DFT results

amorphous indium zinc oxide with an atomic In:Zn ratio of 2:1, O atom (neighbours Zn at 1.89 Å (which has 4 O), In at 2.12 Å (5 O), Zn at 2.13 Å (5 O), In at 2.32 Å (6 O)), defect-free, quenched sample 7
functional: LAK ΔSCF on r²SCAN geometries
remark: not checked against measurements; a learned potential made the glass
ΔBE(O 1s) relative to the O mean in the defect-free film: 0.34 eV

amorphous form of In₂O₃, O atom (of a hydroxyl; neighbours In at 2.10 Å (which has 6 O), In at 2.27 Å (6 O), In at 2.48 Å (7 O); H at 0.973 Å; 0.97 Å from the defect) at interstitial H (charge +1; as a hydroxyl; nearest metals In at 2.4 Å, In at 2.4 Å, In at 2.5 Å, In at 2.7 Å and In at 3.5 Å)
functional: LAK ΔSCF on r²SCAN geometries
remark: a learned potential made the glass; the structure isn't a minimum in HSE06; without the cell's charged background, about 0.2 eV higher per unit of positive charge
ΔBE(O 1s) relative to the O mean in the defect-free film: 2.07 eV

In-Ga-Zn oxide (amorphous, 1:4:1 metal atomic ratio), O atom (of a hydroxyl; neighbours Ga at 1.87 Å (which has 4 O), In at 2.25 Å (6 O); H at 0.971 Å; 0.97 Å from the defect) at interstitial H (charge +1; as a hydroxyl; nearest metals Ga at 2.3 Å, In at 2.8 Å, Ga at 3.0 Å, Zn at 3.1 Å and Ga at 3.2 Å)
functional: r²SCAN ΔSCF
remark: a learned potential made the glass; includes a lasting rearrangement of the glass; without the cell's charged background, about 0.2 eV higher per unit of positive charge
ΔBE(O 1s) relative to the O mean in the defect-free film: 1.41 eV

SiO₂(101) (α-cristobalite, 4.9 NH₂ nm⁻²), O atom (bonded to N and Si of the surface) of reacted atomic O (turned into H2NO (with NH2 from the slab, on Si)), coverage 0.61 per nm²
functional: r²SCAN ΔSCF on r²SCAN+rVV10 geometries
remark: not checked against measurements; one of several forms of this termination; the surface is metastable, as it has a lower form; other products may be lower
O 1s core-level shift with respect to O bound to 2 H atoms in gaseous H₂O: -2.77 eV
initial-state O 1s chemical shift referenced to O bonded to 2 H atoms in the free H₂O molecule: -0.29 eV
final-state relaxation contribution to the O 1s chemical shift from oxygen bonded to 2 hydrogen atoms in the free H₂O molecule: -2.48 eV

4H-SiC [P63mc], N on C's site next to O on C's site, 4H polytype, charge -1, on the C site with 4 Si at 1.89 Å and the C site with 4 Si at 1.88 to 1.90 Å, atom: O with 2 Si at 1.64 to 1.66 Å, part of the defect
functional: r²SCAN ΔSCF
remark: such values missed their lab check
O 1s XPS chemical shift vs. O on the C site (q = +2): -3.74 eV
O 1s initial-state CLS vs. O_C (q = +2): -4.29 eV
final-state component of the O 1s CLS (vs. O_C with q = +2): 0.55 eV

bare Si₀.₅Ge₀.₅(100) in the p(2×2) buckled-dimer reconstruction, O atom (in OH; bonded to H, and to Si of the surface) of reacted H2O2 (split into OH (on Ge and Si) and OH (on Si)), coverage 0.82 per nm²
functional: r²SCAN ΔSCF on r²SCAN+rVV10 geometries
remark: not checked against measurements; one random arrangement of the alloy; other products may be lower
O 1s BE shift (ref. O bound to H and O in H₂O₂ gas): -3.73 eV
initial-state contribution to the O 1s core-level shift relative to O bonded to H and O in gaseous H₂O₂: -0.77 eV
final-state effect on the O 1s CLS relative to gaseous H₂O₂ (O bonded to H and O): -2.96 eV

amorphous Al₂O₃/amorphous InGa₃Zn₂O₈ heterostructure, O atom (bonded to 1 O at 1.46 Å and 2 Al at 1.87 to 1.90 Å; bonded to the added O; 3.4 Å into the amorphous Al2O3 from the interface) at interstitial O (charge 0; 2.9 Å into the amorphous Al2O3 from the interface) in a stack
functional: HSE06 ΔSCF
remark: atoms' shifts narrowly missed their lab check; one small model of the interface; includes a wider rearrangement of the stack
O 1s XPS peak shift toward higher binding energy from the average position inside the amorphous Al₂O₃ before the defect is introduced: 2.16 eV

In-Ga-Zn oxide (amorphous, 10:1:1 metal atomic ratio), O atom (neighbours In at 2.14 Å (which has 5 O), In at 2.15 Å (5 O), In at 2.26 Å (6 O), In at 2.40 Å (5 O); 2.37 Å from the defect) at an O vacancy (charge +2; the missing O was bonded to 4 In; nearest metals In at 2.1 Å, In at 2.2 Å, In at 2.5 Å, In at 2.6 Å and Zn at 3.4 Å)
functional: r²SCAN ΔSCF
remark: not checked against measurements; a learned potential made the glass; without the cell's charged background, about 0.2 eV higher per unit of positive charge
ΔBE(O 1s) relative to the O mean in the defect-free film: 0.19 eV